{"compound": "one Pd atom on a free-standing octahedral (1T) ZrS2 monolayer missing one S atom from the upper face and a nearest S atom from the lower face", "system": "at the site with the largest binding energy", "method": "r²SCAN+rVV10", "remark": "the spin state depends on the k-mesh", "Hirshfeld spin population of Pd, N↑ − N↓ [Bohr magnetons]": 0.01, "M_tot [Bohr magnetons]": 2}